Formula, Functional, Remark, Result
a single Al adatom on Cu(110), transition-state theory on RPBE with r2SCAN+rVV10's prefactor, "the same calculation in r2SCAN+rVV10 missed its lab check on barriers; the prefactor is assumed, and may be tenfold off", rate constant kex(25 °C) per path for exchange with a surface atom 3.4e+09 s⁻¹; rate constant kex(100 °C) per path for exchange with a surface atom 1.4e+10 s⁻¹; rate constant kex(250 °C) per path for exchange with a surface atom 6.7e+10 s⁻¹; rate constant kex(400 °C) per path for exchange with a surface atom 1.6e+11 s⁻¹
isolated Zr adatom on Au(111), transition-state theory on RPBE with r2SCAN+rVV10's prefactor, "the same calculation in r2SCAN+rVV10 missed its lab check on barriers; the adatom is metastable, as it's lower once it enters or rearranges the surface; the prefactor is assumed, and may be tenfold off", rate constant kex(25 °C) per path for exchange with a surface atom 1.9e+11 s⁻¹